Simulation summary

Ge, substitutional Ta, at the measured lattice, charge -1, spin 1, about Td symmetry, nucleus: Ta with 4 Ge at 2.52 Å, part of the defect and with the most spin / DD-PBE0 on HSE06 geometries / spin density integrated over the atom's Voronoi cell 1.310 electrons
HfZrO4 (#7), F at the O position complexed with F at the O position, polar orthorhombic phase, Hf and Zr in alternate (001) planes, charge -1, spin 1/2, on the O site with 1 Hf and 2 Zr at a mean 2.11 Å and the O site with 1 Hf and 2 Zr at a mean 2.11 Å, about C1 symmetry, nucleus: Hf with 7 O at 2.04 to 2.23 Å, 3.5 Å from the atom with the most spin / hybrid DFT (HSE06) (remark: this charge is never the stable one) / spin density integrated over the atom's Voronoi cell 0.058 electrons / p contribution to the site's PAW-sphere spin magnetisation 0.001 electrons / d-orbital spin population in the atom's PAW sphere 0.040 electrons
Si, interstitial Cl complexed with substitutional Se, charge 0, spin 1/2, about Cs symmetry, nucleus: Si with 4 Si at 2.35 to 2.37 Å, 5.82 Å from the atom with the most spin, mean of 2 alike / hybrid DFT (HSE06) (remark: probably depends on the cell's size; sensitive to the k-mesh) / spin density integrated over the atom's Voronoi cell 0.007 electrons / s contribution to the site's PAW-sphere spin magnetisation 0.002 electrons / p contribution to the site's PAW-sphere spin magnetisation 0.001 electrons
4H-SiC (#186), Mg at the Si position complexed with Ga at the Si position, 4H polytype, charge -1, spin 1, on the hexagonal site of Si and the quasi-cubic site of Si, about C1 symmetry, nucleus: C with 3 Si at 1.82 to 1.84 Å and 1 Mg at 2.10 Å, 3.33 Å from the atom with the most spin / r2SCAN on HSE06 geometries (remark: the ground state is unsure) / spin density integrated over the atom's Voronoi cell 0.087 electrons
monoclinic HfO2 (P21/c), Sr on Hf's site next to W on Hf's site, charge +1, spin 1/2, about C1 symmetry, nucleus: W with 7 O at 1.80 to 2.24 Å, part of the defect, 3.87 Å from the atom with the most spin / DD-PBE0 on HSE06 geometries (remark: this charge is never the stable one) / spin density integrated over the atom's Voronoi cell -0.001 electrons
AlN, interstitial H complexed with Ti at the Al position, charge -2, spin 1, about Cs symmetry, nucleus: Ti with 1 H at 1.76 Å and 4 N at 2.11 to 2.19 Å, part of the defect and with the most spin / r2SCAN on HSE06 geometries / spin density integrated over the atom's Voronoi cell 1.460 electrons
monoclinic ZrO2 (P21/c), La on Zr's site next to interstitial H, charge -1, spin 1/2, about C1 symmetry, nucleus: Zr with 7 O at 2.04 to 2.26 Å, 3.34 Å from the atom with the most spin / r2SCAN on HSE06 geometries (remark: this charge is never the stable one) / spin density integrated over the atom's Voronoi cell 0.055 electrons
GaP, Sb at the Ga position, charge -1, spin 1/2, about C3v symmetry, nucleus: Ga with 4 P at 2.36 Å, 8.34 Å from the atom with the most spin, mean of 3 alike / hybrid DFT (HSE06) / spin density integrated over the atom's Voronoi cell 0.005 electrons / s contribution to the site's PAW-sphere spin magnetisation 0.002 electrons / p contribution to the site's PAW-sphere spin magnetisation 0.003 electrons
wurtzite GaN (P63mc), Mg on Ga's site next to Zn on Ga's site, charge 0, spin 1, about Cs symmetry, nucleus: Ga with 4 N at 1.94 to 1.95 Å, 4.91 Å from the atom with the most spin, mean of 2 alike / r2SCAN on HSE06 geometries (remark: probably depends on the cell's size) / spin density integrated over the atom's Voronoi cell 0.001 electrons
cubic Y2O3, N at the O position complexed with Ca at the Y position, charge +2, spin 1, on the Y site with 6 O at a mean 2.28 Å, about C1 symmetry, nucleus: Y with 5 O at 2.16 to 2.31 Å and 1 N at 2.70 Å, 2.7 Å from the atom with the most spin / PBEsol on HSE06 geometries / spin density integrated over the atom's Voronoi cell 0.016 electrons
cubic diamond (C), substitutional Be complexed with substitutional Al, charge 0, spin 1/2, about Cs symmetry, nucleus: Al with 6 C at 1.87 to 2.22 Å and 1 Be at 1.94 Å, part of the defect, 1.97 Å from the atom with the most spin / r2SCAN on HSE06 geometries / spin density integrated over the atom's Voronoi cell 0.043 electrons
A-type La2O3, La vacancy complexed with N at the O position, charge -3, spin 1/2, on the O site with 6 La at a mean 2.73 Å, about C1 symmetry, nucleus: La with 6 O at 2.38 to 2.75 Å and 1 N at 2.74 Å, 2.74 Å from the atom with the most spin, mean of 2 alike / hybrid DFT (HSE06) / spin density integrated over the atom's Voronoi cell -0.002 electrons / d-orbital spin population in the atom's PAW sphere -0.002 electrons
α-quartz SiO2, interstitial Na complexed with Zr at the Si position, charge 0, spin 1/2, about C1 symmetry, nucleus: Zr with 4 O at 1.97 to 2.06 Å, part of the defect and with the most spin / PBEsol on HSE06 geometries (remark: this charge is never the stable one) / spin density integrated over the atom's Voronoi cell 0.573 electrons